Computed values

CsCl-type IrAl by r2SCAN+rVV10 => bulk modulus 257 GPa
iridium niobium sulfide IrNbS (Pmn21, #31) by GGA-PBEsol => harmonic mean of the directional hole effective masses 0.429 mₑ
niobium tungsten titanium oxide NbWTi2O8 (Pm, #6) by GGA-PBEsol => DOS near EF (about ±0.4 eV) 0.425 states/eV per atom
Sr2ZnTeO6 (C2/m, #12), biaxial ε∥ = -0.75%, (001) plane by PET-MAD-S 1.6+D3(BJ) (machine-learned potential) => volume per atom 12.4 Å^3/atom
Cu3PSb (P3m1, #156), at 2 GPa by MACE-MPA-0 (machine-learned potential) => volume per atom 16.3 Å^3/atom
SnSi2 (I41/amd) by SevenNet-0 (machine-learned potential) (remark: doubtful: it relaxed to a cell whose proportions differ from the given one's by over 8%) => volume per atom 21.1 Å^3/atom
lead strontium titanium oxide PbSrTi2O6 (I-42m, #121), in the PbSrSn2O6 lattice by GGA-PBE => mean nearest-neighbor separation 2.212 Å, ⟨dNN⟩ (Ti site, 6-fold coordination) 2.054 Å
ordered ZrS1.5Se0.5 (R3m, #160) by optB88-vdW (remark: doubtful) => DOS near EF (about ±0.2 eV) 0.196 states/eV per atom